At the rev-vdW-DF2//r2SCAN+rVV10 level, the reaction SiH2* → Si* + H2(g) (elimination from an adsorbed fragment; the group's H leaves with one of its own H atoms) bridging the two atoms of one dimer (Si and Si) on otherwise clean silicon (001)-(2×1) surface (lateral cell area of 2.36 nm²) (remark: not checked against measurements; a higher saddle may lie on the way) shows a forward reaction barrier, Ea,fwd of 1.51 eV, a reverse activation barrier measured from the adsorbed final state of 0.16 eV and an overall activation energy, largest rise from any state to a later one, with desorption included of 1.56 eV. At the rev-vdW-DF2//r2SCAN+rVV10 level, the reaction Hf(NEtMe)4 → HfC12H32N4(H)* (in which the surface's O-H bond parts, with what it took from the surface in brackets; Hf(NEtMe)4 = tetrakis(ethylmethylamido)hafnium) at a full inhibitor layer of (dimethylamino)trimethylsilane (bound by SiMe3(NMe2) + H* → SiC3H9* + C2H7N; 2.5 per nm²) on amorphous HfO2 with 6.7 OH per nm² (1.19 nm² cell) (remark: not checked against measurements; a product has no bond to the surface, and might desorb; one patch of a glass that a learned potential made) shows a reaction energy from the separated reactants to the adsorbed products of -0.38 eV. According to harmonic transition-state theory on r2SCAN+rVV10//rev-vdW-DF2, the reaction Sc(acac)* → Sc(CH3C(O)CHC(CH2)O)* + H* on Sc/Si-terminated ScSi(010) (axes c < a < b) (acac: acetylacetonate) (remark: the same calculation in rev-vdW-DF2 missed its lab check on barriers; the program warned about an electronic state; the barrier may be too low, as DFT didn't follow the whole path) has a log10(k1/s⁻¹), forward step, T = 200 °C of 4.3, a log10(k1/s⁻¹), forward step, T = 300 °C of 5.7, a log10(k1/s⁻¹), forward step, T = 400 °C of 6.8 and a base-10 logarithm of the per-site reverse rate constant in s⁻¹ at 300 °C and unit coverages of 7.6. According to B2GP-PLYP-D3(BJ)//ωB97X-D3(BJ), gaseous BCl2(OtBu) (name: (tert-butoxy)dichloroborane) (remark: not checked against measurements; the ion is at best metastable; a dipole-bound anion wouldn't show in this basis) has an electron affinity E(optimized neutral) − E(optimized anion) of -0.35 eV. At the LAK + Boltzmann transport with a constant relaxation time level, TiPdGe (titanium palladium germanide) in Pnma (after r2SCAN structural relaxation, unit cell with b < a < c) (remark: the same calculation in r2SCAN missed its lab check on Hall coefficients for a constant mean free path; its Fermi surface is small, so slight doping could change this greatly) shows an ordinary low-field Hall coefficient RH for B ∥ a at 295 K (negative for electrons) of -4.23 ×10⁻¹⁰ m³/C, an ordinary low-field Hall coefficient RH for B ∥ b at 295 K (negative for electrons) of 68.4 ×10⁻¹⁰ m³/C, a low-field ordinary RH (295 K, H ∥ c) of 18.7 ×10⁻¹⁰ m³/C and an ordinary Hall coefficient R0 in the weak-field limit at 295 K, averaged over directions (negative for electron-like carriers) of 27.6 ×10⁻¹⁰ m³/C. At the transition-state theory on HSE06-D3(BJ)//r2SCAN+rVV10 level, the reaction N-H* + Ru(tmm)(CO)3 → N-Ru(CO)3(tmm·H)* (Ru(tmm)(CO)3 = tricarbonyl(trimethylenemethane)ruthenium) at a full inhibitor layer of pivalic acid (bound by tBuCOOH + NH2* → C5H9O2* + NH3; 3.4 per nm²), less one molecule per cell, on non-crystalline Si3N4 with 4.3 surface NH2 and 4.3 surface NH per square nanometer (in-plane cell area 1.16 nm², pressure of the gas 10 Pa) (remark: not checked against measurements; from a constrained structure, not a true saddle; its edge-sharing tetrahedra may be unusually reactive; one patch of a glass that a learned potential made; the slab has a lower form; with estimated vibrations) shows a log10 k_fwd (k_fwd in s⁻¹, adsorbed reactant) at 250 °C of -8.0. At the PBE0-D3(BJ)//ωB97X-D3(BJ) level, the dissociative attachment process e + ZrCl4(AsH3) → Cl⁻ + ZrCl3(AsH3) in the gas phase (remark: not checked against measurements) shows a minimum energy thermochemically required for the reaction at 0 K of 1.17 eV. According to RPBE//r2SCAN+rVV10, the reaction Al(en)* + 3 F* → Al vacancy + AlF3(en)(g) (en = ethylenediamine) at a top Al atom (originally bonded to 5 F) on α-AlF3(01-12) at its fivefold site (1.92 nm² cell) (remark: not checked against measurements) has an etch product desorption energy of 3.52 eV. At the CCSD(T)//ωB97X-D3(BJ) level, gaseous PH2Ph (name: phenylphosphine) (remark: not checked against measurements) shows a first vertical ionization energy of 9.37 eV and a first adiabatic ionization energy of 8.38 eV. According to PBE0-D3(BJ)//ωB97X-D3(BJ), the reactant complex (RC) for MoOF4 + Si(OH)2(OSiH3)2 → Mo(OSi(OH)(OSiH3)2)(OH)F4 (gas phase) (singlet; second reactant: a molecular model of a geminal silanol; surface modeled: silica) (remark: not checked against measurements) has a ΔH(298 K) relative to separated reactants of -30.1 kJ mol⁻¹. According to ωB97M-V//r2SCAN+rVV10, the reaction Ni* + 2 Cl* + H(Me2amd)(g) → Ni vacancy + NiCl(Me2amd)(g) + HCl(g) (Me2amd = N,N'-dimethylacetamidinate) at a top Ni atom (originally bonded to 5 Cl) on NiCl2(10-14) (1.44 nm² cell) (remark: r2SCAN+rVV10 missed its lab check on which materials etch) has an overall reaction energy per removed atom of 3.58 eV. At the HSE06 level, an O atom (bonded to 1 H at 0.98 Å, 1 Zn at 1.97 Å and 1 In at 2.14 Å; bonded to the added H; 1.7 Å into the amorphous In3GaZn2O8 from the interface) at an O vacancy with added 2 H (charge +2; 2.0 Å into the amorphous In3GaZn2O8 from the interface) in a stack of a-Al2O3 on a-In3GaZn2O8 (remark: one small model of the interface; includes a wider rearrangement of the stack; the passivant doesn't stay bonded at the defect) shows an IAO atomic charge of oxygen in the electronic ground state of -0.90 e. According to r2SCAN, monoclinic HfO2 of space group P21/c doped with La (6.25% of cation sites) and Y (6.25% of cation sites), compensated by vacancies on 3.12% of O sites (fully relaxed, single Hf28La2Y2O62 SQS) (remark: not checked against measurements) has an E − E_Pca2_1 of -26.9 meV per formula unit. According to HSE06 ΔSCF on r2SCAN+rVV10 geometries, a surface O atom (bonded to Si, and to S of the adsorbate; accepting an H bond from O; 0.9 Å below the adsorbate-free surface's top heavy atom) beside reacted SO2 (inserted into a surface Si-O bond) on amorphous SiO2 with 4.1 OH per nm² (coverage 0.69 per nm²) (remark: its lab check passed, but had no case like this; one small patch, and a learned potential made the glass; the surface is metastable, as it has a lower form; other products may be lower) has a binding energy Eb of the oxygen 1s level with respect to the vacuum level of the surface without adsorbates (calibrated to one measured line) of 538.83 eV and a ΔEB(O 1s) relative to the substrate line of 0.66 eV. According to HSE06 (partly with r2SCAN force constants) + T-matrix and Boltzmann transport, Ni on Ga's site in β-Ga2O3 in C2/m (octahedral Ga site, charge -1, 2 unpaired electrons, no free-carrier scattering, 1e20 defects/cm³, axes b < c < a) (remark: the same calculation in r2SCAN missed its lab check on dopants that give free carriers; the defect's scattering is probably a little low; leaves out scattering by the defect's spin or reorientation) has a lattice thermal conductivity along the a axis at 300 K of 12.0 W/(m K), a b-axis lattice thermal conductivity κ_lat at 300 K of 19.3 W/(m K) and a phonon thermal conductivity normal to the (001) plane at 300 K of 16.2 W/(m K). At the rev-vdW-DF2 level, CHCHC* on I-precovered Rh(111), 3.0 I nm⁻² (lateral cell area: 1.01 nm²) shows an adsorbate net charge from Bader charge analysis of -0.50 e, a work-function difference between the surface with and without the adsorbate of -0.21 eV and a wavenumber of the stiffest harmonic adsorbate mode of 3009 1/cm. According to r2SCAN, an O atom (neighbours Zn at 1.97 Å (which has 4 O), In at 2.02 Å (4 O), In at 2.23 Å (6 O), In at 2.48 Å (6 O); 2.42 Å from the defect) at an O vacancy (charge +1; the missing O was bonded to 2 In and 2 Zn; nearest metals Zn at 1.8 Å, Zn at 1.9 Å, In at 2.0 Å, In at 2.4 Å and Ga at 3.7 Å) in amorphous 2:1:1 indium-gallium-zinc oxide (remark: not checked against measurements; a learned potential made the glass; it may ionize in a larger cell; this form is never the stable one in HSE06) has a one-third of the trace of the ¹⁷O hyperfine tensor of -48.3 MHz, a principal ¹⁷O HFCC (smallest in magnitude) of -39.5 MHz, a ¹⁷O HFC tensor principal value of intermediate magnitude of -40.2 MHz and a ¹⁷O hyperfine principal value (largest in magnitude) of -65.3 MHz. At the CCSD(T)//ωB97X-D3(BJ) level, gaseous SeF4 (name: selenium tetrafluoride) (remark: not checked against measurements) shows a first vertical ionization energy of 13.20 eV, a first adiabatic ionization energy of 12.46 eV, a vertical first electron affinity of 0.44 eV and a vertical detachment energy of the anion of 4.37 eV. According to ωB97M-V//ωB97X-D3(BJ), the gas-phase dissociative electron attachment e⁻ + TeEtF → TeF + C2H5⁻ (remark: not checked against measurements) has a minimum energy thermochemically required for the reaction at 0 K of 2.45 eV. According to harmonic transition-state theory on r2SCAN+rVV10//rev-vdW-DF2, the reaction SiH2OCH3* → SiHOCH3* + H* on Si-terminated NbSi2(10-12) (remark: the same calculation in rev-vdW-DF2 missed its lab check on barriers; the surface itself rearranges) has a log10(k1/s⁻¹), forward step, T = 200 °C of 9.6, a log10(k1/s⁻¹), forward step, T = 300 °C of 10.3, a log10(k1/s⁻¹), forward step, T = 400 °C of 10.8 and a base-10 logarithm of the per-site reverse rate constant in s⁻¹ at 300 °C and unit coverages of 6.7. According to a mean-field microkinetic model on rev-vdW-DF2 (worse than guessing on published processes), thermal ALD of Mo3Si on Si-terminated Mo3Si(110) using MoF5 and then SiH2Cl2 (doses: 10 Pa for 2 s then 100 Pa for 10 s, with 5 s purges) (remark: this model missed its lab check; growth from the precursor alone may be false; some by-products' volatility is assumed; saturation is unsure, as dense layers rebuild the surface; by-products leave only because the model's crowding weakens their binding; self-limited growth, off the film's composition; the outcome rests on a by-product's vapour pressure, which is very unsure) has a net per-cycle Mo growth at 100 °C of 0.33 atoms/nm² and a net per-cycle Si growth at 100 °C of 0.66 atoms/nm². At the a collision-limit estimate on PBE0-D3(BJ) with Lindemann falloff level, the gas-phase reaction CpH → Cp + H (remark: not checked against measurements) shows a lg(k_upper / s⁻¹) at 300 °C, 100 Pa of N2 of -12.9. At the RPBE//rev-vdW-DF2 level, the CH3C(CH)OH* → CH3C(CH)O* + H* step on the Si-terminated RhSi(011) slab (MnP prototype, axes b < a < c) (remark: not checked against measurements) shows a reaction energy at infinite separation of the adsorbed species of -0.57 eV. At the LAK on r2SCAN geometries level, a Zn atom (bonded to 5 O; 3.57 Å from the defect) at an O vacancy holding one H (charge -1; as H on metal; the missing O was bonded to 2 In and 2 Zn; nearest metals Zn at 1.9 Å, In at 1.9 Å, Zn at 2.3 Å, In at 2.6 Å and Zn at 3.7 Å) in amorphous 2:1:3 indium-gallium-zinc oxide (remark: such values missed their lab check; a learned potential made the glass; it may ionize in a larger cell; metals trap two of the electrons, and in HSE06 such forms are almost never as stable as charge +1) shows a ⁶⁷Zn quadrupole coupling constant (C_Q) of 15.3 MHz.